Calculated properties

Task: estimate the LAK on r²SCAN geometries result for an O atom (bonded to 2 In and 1 Ga at 1.86 to 2.14 Å) (the 2nd highest in coupling of 3 such) in amorphous In-Ga-Zn-O (In:Ga:Zn = 2:3:1) (defect-free quenched configuration #3) (remark: such values missed their lab check; a learned potential made the glass).
Answer: oxygen-17 quadrupolar coupling C_Q 4.00 MHz

Q: What does HSE06 on r²SCAN geometries give for an O atom (bonded to 1 In, 1 Ga and 2 Zn; 3.26 Å from the defect) at an O vacancy holding one H (charge +1; as H on metal; the missing O was bonded to 1 Ga and 3 Zn; nearest metals Zn at 2.0 Å, Zn at 2.2 Å, Ga at 2.3 Å, Zn at 2.7 Å and Zn at 3.3 Å) in amorphous In-Ga-Zn-O (In:Ga:Zn = 2:1:2) (remark: such values missed their lab check; a learned potential made the glass)?
A: The oxygen-17 quadrupolar coupling C_Q is -2.77 MHz.